Simulation summary

## Ru1 Sb2 Sr1(100) surface (space group P4/nmm, no. 129), 10.9-Å-thick slab
r2SCAN results
near-Fermi-level density of states (DOS, window half-width ≈ 0.2 eV): 0.685 states/eV per atom

## Ba1 Ge3 Zn1(100) surface (space group I4mm, no. 107), 4.7-Å-thick slab
BLYP results
remark: doubtful
near-Fermi-level density of states (DOS, window half-width ≈ 0.2 eV): 0.564 states/eV per atom

## In1 N1 Zr2, (11-20) surface slab, ≈10-Å-thick layer with the outermost In substituted by Bi, indices in the ordered crystal's lattice basis
SG4 results
near-Fermi-level density of states (DOS, window half-width ≈ 0.2 eV): 0.498 states/eV per atom

## Ir3Ni (space group P-6m2), (11-20) surface, 4.0 Å film
PBEsol results
near-Fermi-level density of states (DOS, window half-width ≈ 0.2 eV): 1.882 states/eV per atom

## Ca2GaAl2 (space group C2/m), (010) surface, 4.5 Å film
LDA results
near-Fermi-level density of states (DOS, window half-width ≈ 0.2 eV): 0.597 states/eV per atom

## CrB-type scandium monosilicide(100) surface, 7.9-Å-thick slab
LDA results
near-Fermi-level density of states (DOS, window half-width ≈ 0.2 eV): 0.969 states/eV per atom

## B4 Mn3(100) surface (space group Immm, no. 71), 4.4-Å-thick slab
r2SCAN results
near-Fermi-level density of states (DOS, window half-width ≈ 0.2 eV): 0.498 states/eV per atom
spin polarization around the Fermi energy: -31.63 %
max. atomic spin moment m_s: 3.599 μB

## Ag1 Al1 Cu1 Ti1 (space group P4mm, no. 99)
PBEsol results
near-Fermi-level density of states (DOS, window half-width ≈ 0.2 eV): 0.695 states/eV per atom
Fermi velocity averaged over the Fermi surface: 3.616 10⁵ m/s

## C1 Hf2 N1 Zr2 (space group Cmmm, no. 65)
GAM results
near-Fermi-level density of states (DOS, window half-width ≈ 0.2 eV): 0.479 states/eV per atom

## KAgInCl6 (space group C2), (100) surface, 3.5 Å film
HSE06 results
near-Fermi-level density of states (DOS, window half-width ≈ 0.2 eV): 0.161 states/eV per atom

## Ga5 Mg1(110) surface (space group C2/m, no. 12), 7.3-Å-thick slab
r2SCAN results
near-Fermi-level density of states (DOS, window half-width ≈ 0.2 eV): 0.259 states/eV per atom

## Al8 In1(001) surface (space group I4/mmm, no. 139), 6.0-Å-thick slab
vdW-DF2 results
remark: doubtful
near-Fermi-level density of states (DOS, window half-width ≈ 0.2 eV): 0.524 states/eV per atom

## In1 Sn1(110) surface (space group I4_1/amd, no. 141), 5.1-Å-thick slab
HSE06 results
near-Fermi-level density of states (DOS, window half-width ≈ 0.2 eV): 0.435 states/eV per atom

## Cu1 Ni1 P2 Sr1 (space group I-4m2, no. 119)
rMS-RPBEl results
near-Fermi-level density of states (DOS, window half-width ≈ 0.2 eV): 0.306 states/eV per atom

## Al1 Ca4 Zn1(110) surface (space group P4/mmm, no. 123), 10.4-Å-thick slab
HSE06 results
remark: doubtful
near-Fermi-level density of states (DOS, window half-width ≈ 0.2 eV): 0.612 states/eV per atom

## C1 Mo2 Si1(11-20) surface (space group P-6m2, no. 187), 5.9-Å-thick slab
PBEsol results
near-Fermi-level density of states (DOS, window half-width ≈ 0.2 eV): 0.522 states/eV per atom